DFT results

crystal  space group  case  method  DOS near EF (about ±0.2 eV) [states/eV per atom]
WC-type molybdenum mononitride  -  (11-20)-oriented surface, 5.7 Å thick film  GGA-PBE  0.480
Cu2TlTe2  I4/mmm, #139  (1 0 1)-oriented surface, 7.8 Å thick film  r2SCAN meta-GGA  0.389
HfTiGe2Si2  F222  (110) surface, 6.5 Å film  GGA-PBE  0.442
Ti4CN3  P4/mmm, #123  (1 1 0)-oriented surface, 6.3 Å thick film  GGA-PBEsol  0.338
Nb3Ga2  P4/mbm, #127  (1 0 0)-oriented surface, 3.5 Å thick film  GGA-PBEsol  1.026
HfTiNbN3  I4mm, #107  (1 1 0)-oriented surface, 8.7 Å thick film  GGA-PBEsol  0.418
CoNiGeSi  P21, #4  -  GGA-PBEsol  0.442
CoNiAl5  Cm  (010) surface, 7.0 Å film  GGA-PBE  0.586